First-principles data

crystal & space group & theory & bare plasma frequency ωpl [eV] & root mean square (RMS) electron velocity on the Fermi surface [×10⁵ m/s] & product of resistivity and mean free path [×10⁻¹⁶ Ω m²] & plasma frequency along the direction where it is lowest [eV] & maximum plasma frequency [eV] & ρλ product along the best axis [×10⁻¹⁶ Ω m²] \\
\hline
Hf3Ni2Ru & P4/mmm, No. 123 & r2SCAN & 4.60 & 4.57 & 11.1 & 4.00 & 4.87 & 9.95 \\
TiPdPt & Pnma, No. 62 & r2SCAN & 2.57 & 2.62 & 21.8 & 2.10 & 3.01 & 15.1 \\